Compound, Symmetry, Case, Functional, Remark, Result
"heavily tin-doped GaN (P63mc, 2.78% of the gallium replaced, 1.2×10²¹ dopant atoms/cm³)", -, "neutral dopants in a periodic supercell, undoped r2SCAN lattice parameters, without SOC", DFT (r2SCAN), the same calculation in HSE06 missed its lab check, Fermi level above the valence band edge 3.460 eV; rise of the absorption edge 1.322 eV; optical effective mass of the electrons 0.498 m_e; unscreened plasma energy 1.84 eV
AlI2 adsorbed on Al/Sc-terminated Al3Sc(111), -, -, optB88-vdW//rev-vdW-DF2, the same calculation in rev-vdW-DF2 missed its lab check, "formation energy (against Al(s), HI(g) and H2(g)) -3.57 eV"
gaseous CH3CF2, -, "name: 1,1-difluoroethyl radical", binary-encounter-Bethe (BEB) theory on Hartree-Fock orbitals with an ωB97M-V threshold, not checked against measurements, "electron-impact ionization rate coefficient (Maxwellian electrons, kT = 2 eV) 8.2e-17 m³/s; electron-impact ionization rate coefficient (Maxwellian electrons, kT = 3 eV) 6.2e-16 m³/s; electron-impact ionization rate coefficient (Maxwellian electrons, kT = 5 eV) 4.5e-15 m³/s; electron-impact ionization rate coefficient (Maxwellian electrons, kT = 10 eV) 2.9e-14 m³/s"
bixbyite In2O3, Ia-3, "nickel-for-indium substitution, In(S6) site, q = +1, without phonon-carrier scattering, n_def = 1e20 cm⁻³", HSE06 (partly with r²SCAN force constants) + T-matrix and Boltzmann transport, the same calculation in r2SCAN missed its lab check on dopants that give free carriers; the defect's scattering is probably a little low; the change in the bonds probably reaches beyond the atoms calculated, reduction of the lattice thermal conductivity at 300 K 6.5 %; added thermal resistivity at 300 K 5.4 m K/kW
gaseous CdO, -, name: cadmium monoxide, CCSD(T)//ωB97X-D3(BJ), not checked against measurements; the neutral has a lower form, adiabatic ionization energy 8.48 eV; adiabatic electron affinity 2.29 eV
clean Cu(111), -, "reaction HfCp(OMe)3 → Hf(C5H5)(OMe)2* + OMe* (HfCp(OMe)3 = (cyclopentadienyl)trimethoxohafnium), 0.88 nm² surface unit cell, gas-phase pressure of 10 Pa", transition-state theory on rev-vdW-DF2//r²SCAN+rVV10, this method missed its lab check on sticking probabilities; crowded by its periodic images, log10 of the rate constant of the reaction from the adsorbed state in s⁻¹ (250 °C) 6.1
zinc-blende SiGe, F-43m, "copper-for-silicon substitution, ordered alloy, charge state -2, S = 1/2, approximately Cs symmetry", hybrid DFT (HSE06), -, net spin on all the Cu atoms 0.21 electrons; net spin on all the Ge atoms 0.51 electrons; net spin on all the Si atoms 0.28 electrons
the gas-phase dissociative ionization e⁻ + CoF(CO) → Co(CO) + F⁺ + 2 e⁻, -, -, ωB97M-V//ωB97X-D3(BJ), not checked against measurements; spin-contaminated, thermochemical threshold energy at 0 K 22.96 eV
amorphous oxide with a metal composition of In:Ga:Zn = 2:3:1, -, "O atom (bonded to 1 In, 1 Ga and 2 Zn; to 1 In, 1 Ga and 1 Zn without the defect; 3.67 Å from the defect) at an O vacancy holding two H (charge 0; as two H on metals; the missing O was bonded to 2 In, 1 Ga and 1 Zn; nearest metals In at 1.8 Å, Ga at 2.1 Å, Zn at 2.4 Å, In at 2.4 Å and In at 3.4 Å)", DFT (r2SCAN), such values missed their lab check; a learned potential made the glass, quadrupole coupling C_Q of ¹⁷O -4.45 MHz; field-gradient asymmetry η 0.69
bare TiSi2 (C54) (001), -, "reaction MoO2Cl2 → MoOCl2* + O* at a full inhibitor layer of butanal (bound by butanal → C4H7O* + H*; 3.8 per nm²), 1.57 nm² surface unit cell, gas-phase pressure of 10 Pa", transition-state theory on r²SCAN+rVV10, "not checked against measurements; other bonds change too; the inhibitors move aside, over an unknown barrier; the slab has a lower form; with estimated vibrations", "log10 of the forward rate per site in s⁻¹, ignoring the reverse reaction (400 °C) 4.2"
reaction Al(CH3CH(CH2)CH3)(Cp)* → Al(CH3CH(CH2)CH3)* + (Cp)* on Al-terminated RuAl(100), -, -, optB88-vdW//rev-vdW-DF2, the same calculation in rev-vdW-DF2 missed its lab check, activation barrier from the adsorbed reactant 0.61 eV
gaseous isopropoxodimethylaluminium dimer ([AlMe2(OiPr)]2), -, "Al atom (bonded to 2 O and 2 C; one of 2 alike), molecule in isolation", r²SCAN ΔSCF on r²SCAN+rVV10 geometries, "its lab check passed, but lacked some of these elements", core-level Al 2p3/2 binding-energy shift (relative to Al bonded to 3 Cl in gaseous AlCl3) -3.81 eV; initial-state part of the Al 2p3/2 shift (relative to Al bonded to 3 Cl in gaseous AlCl3) -3.60 eV; final-state (screening) part of the Al 2p3/2 shift (relative to Al bonded to 3 Cl in gaseous AlCl3) -0.21 eV
polar o-HfO2 co-doped with cation-site Ta (12.5%) and anion-site N (6.25%), -, "σ = 0, single SQS configuration, Hf28Ta4O60N4", DFT (r2SCAN), -, mean static permittivity (at fixed strain) 23.5; static permittivity along the long axis a (at fixed strain) 20.7; static permittivity along b (at fixed strain) 24.9; static permittivity along the polar axis c (at fixed strain) 24.8
"Si(100)-(2×1), with one Cl on each dimer atom", -, "surface Si atom (bonded to Cl and 2 Si, and to O of the adsorbate; 1.9 Å below the adsorbate-free surface's top heavy atom; one of 2 alike) beside reacted N2O (split into N2 (with no bond to the surface) and O (on Si)), coverage 0.85 per nm²", HSE06 ΔSCF on r²SCAN+rVV10 geometries, other products may be lower, "core-level Si 2p3/2 binding energy (from the vacuum level of the adsorbate-free surface, calibrated to one measured line) 106.75 eV; core-level Si 2p3/2 binding-energy shift (relative to the substrate's own line) 1.68 eV"
4H-SiC, -, "aluminum-for-carbon substitution, 4H polytype, C(h) site, q = -1, no phonon-carrier scattering, defect concentration 1×10²⁰ cm⁻³, T = 300 K, RTA", r²SCAN + T-matrix and Boltzmann transport, this method missed its lab check on dopants that give free carriers; the defect's scattering is probably a little low, phonon frequency (below which 50% of the heat is carried) 2.6 THz; phonon mean free path (below which 50% of the heat is carried) 1600 nm
bare W(110), -, "reaction Si(nBu)(OH)3 → Si(nBu)(OH)2* + OH* (Si(nBu)(OH)3 = butyltrihydroxysilane), 1.13 nm² cell", RPBE//r²SCAN+rVV10, r2SCAN+rVV10 missed its lab check on barriers; the adsorbed molecule has a nearly broken bond, activation barrier (from the adsorbed state) 0.19 eV
In4AsP3, P-43m, "tungsten interstitial, alloy with an ordered atomic arrangement", r²SCAN+rVV10, -, Bader charge of the W atom (defect charge +3) 0.82 e; Bader charge of the W atom (defect charge 0) 0.58 e
a-Si3N4 with 4.3 NH2/nm² and 4.3 NH/nm², -, "reaction [C5H7O2]* + Ru(EtCp)2 → EtCp* + [C5H7O2]Ru(EtCp) (Ru(EtCp)2 = bis(ethylcyclopentadienyl)ruthenium) at a full inhibitor layer of acetylacetone (enol) (bound by Hacac + NH2* → C5H7O2* + NH3; 3.4 per nm²), 1.16 nm² surface unit cell, gas-phase pressure of 10 Pa", transition-state theory on optB88-vdW//r²SCAN+rVV10, "not checked against measurements; from a constrained structure, not a true saddle; its edge-sharing tetrahedra may be unusually reactive; one patch of a glass that a learned potential made; the final products' energy is unknown; the slab has a lower form; with estimated vibrations", "log10 of the net rate per site in s⁻¹, ignoring competing reactions (150 °C) -80.1; log10 of the net rate per site in s⁻¹, ignoring competing reactions (250 °C) -65.0; log10 of the net rate per site in s⁻¹, ignoring competing reactions (350 °C) -54.8"
NbHCp2 adsorbed on Si-terminated NbSi2(10-12), -, -, optB88-vdW//rev-vdW-DF2, the same calculation in rev-vdW-DF2 missed its lab check, "formation energy (against Nb(s), CH4(g) and H2(g)) 8.98 eV"
rock-salt MgO, -, "sodium-for-magnesium substitution, most stable geometry for each charge state", DFT (r2SCAN), not checked against measurements, "isotropic principal value of the elastic dipole (positive if it expands the crystal) (charge -1, Fermi level at the valence band top) 5.5 eV"
InGaZnO4 (amorphous), -, "Zn atom (bonded to 5 O; 1.99 Å from the defect) at an O vacancy (charge +2; the missing O was bonded to 1 In and 3 Zn; nearest metals Zn at 2.0 Å, Zn at 2.1 Å, In at 2.3 Å, Zn at 2.6 Å and In at 3.2 Å)", DFT (r2SCAN), such values missed their lab check; a learned potential made the glass, quadrupole coupling C_Q of ⁶⁷Zn 21.1 MHz; field-gradient asymmetry η 0.69
a-SiO2 (4.1 OH/nm²), -, "Si2H6 adsorbed, slab cell with a surface area of 1.45 nm²", optB88-vdW//r²SCAN+rVV10, not checked against measurements; one patch of a glass that a learned potential made; the slab has a lower form, molecular adsorption energy (negative if bound) -0.71 eV
aqueous [Ag(NH2OH)(OH)], -, "linear, singlet, ligand bound by 1 amine N, protonated at O on N; ligand, in any protonation state: hydroxylamine", B3LYP-D4/C-PCM with no outer waters, -, highest harmonic wavenumber 3798 cm-1
sphalerite-structure GaN:Sc (8.33 at.% of cations), -, "σ = 0, single SQS configuration, Ga44Sc4N48", DFT (r2SCAN), not checked against measurements, energy relative to the wurtzite phase 22.7 meV per formula unit